HSE predicts that ordered Ba₀.₅Sr₀.₅HfO₃ (Fm3̄m, #225) has a computed energy gap of 5.27 eV.
r²SCAN predicts that Cs2MgF4 (I4/mmm) has a compression modulus of 38 GPa.
r2SCANh predicts that PbCd₁₆Be₇O₂₄ (Pm, #6) has a computed energy gap of 1.08 eV.
r2SCANh gives ordered Cu₃Ta₀.₈₇₅Nb₀.₁₂₅Se₄ (P4̄3m, #215) a computed band gap in the presence of spin-orbit coupling of 2.31 eV, a D_calc of 6.11 g/cm^3 and a decomposition energy (negative if stable) of -1 meV/atom.
r²SCAN gives IrCdIn (Pmmm, #47) a net spin moment of 0.00 μB/atom.
a learned potential (on structures that it relaxed and DFT didn't) predicts that Cu₃SbTe₄ (I4̄2m, #121) (ion: Cu, by: vacancy, directions: 1) has an E_m(V_Cu) along the lowest-barrier path (MLIP) of 0.76 eV.
HSEsol gives Y7ZnIn8Te16 (Cm) a computed energy gap of 0.00 eV.
r2SCAN+rVV10 gives the SrCu₂Sn₂ (100) surface (C2/m, #12) an electron work function of 1.99 eV.
r2SCAN+rVV10 predicts that GdCuS₂ (P2₁/c, #14) has a ΔE_f of -1.61 eV/atom.
r²SCAN predicts that the LaNiGeH (112) surface (P4/nmm, #129) (NM calculation) has an electron work function of 3.26 eV.
r2SCAN+rVV10 gives Li₂PbI₄ (Cmmm, #65) a volume per atom of 33.4 A^3/atom.
r²SCAN gives Y3Hf(PO4)4 (P1) a D_calc of 5.13 g/cm^3, a decomposition energy (negative if stable) of 142 meV/atom and a cohesive energy of 6.33 eV/atom.
r²SCAN predicts that Ruddlesden-Popper BaLa₂Fe₂O₇ has a particle elongation (Gibbs–Wulff construction) of 1, a flatness of the equilibrium crystal habit of 1.04, a fraction of the Wulff shape covered by the predominant {hkl} family of 24 %, a weighted surface energy of the Wulff shape of 1.103 J/m2, a formation energy at a particle size of 5 nm of -2.716 eV/atom and a degree of sphericity of the equilibrium crystal habit of 0.94.
r²SCAN gives Pd4AgGa (C2/m) an elastic shear modulus of 40 GPa and a Young's modulus of elasticity of 111 GPa.
r²SCAN gives the Na₂B₂Se₇ (313̄) surface (C2/c, #15) a surface energy of 0.17 J/m2.
r²SCAN predicts that the (0001) surface of Zr2Fe3Al (P63/mmc) has an E_ad of H using r²SCAN of -0.958 eV, a r2SCAN E_ad(CO) of -1.93 eV and a r2SCAN adsorption energy of H relative to that of CO of 0.98 eV.